Computed values

formula & space group & theory & result \\
\hline
tetragonal BaIn2Te4 & P4/nbm, no. 125 & DFT (r2SCAN) & calculated density 5.37 g/cm3; energy relative to competing phases -53 meV per atom; cohesion energy 3.26 eV atom⁻¹ \\
rhombohedral KTa(AsO4)2 & R-3, no. 148 & DFT (r2SCAN) & magnetic moment 0.00 Bohr magnetons per atom \\